compound; symmetry; functional; max. phonon frequency [1/cm]; highest Γ-point LO phonon wavenumber [1/cm]; first moment of the normalized phonon density of states [1/cm]; Debye temperature Θ_D based on the mean phonon frequency ⟨ω⟩ [K]; maximum phonon gap [1/cm]; zero-point vibrational energy [meV/atom]
MgScRhO4; Imma, No. 74; DFT-r2SCAN; 688; 688; 388; 744; 15; 72.2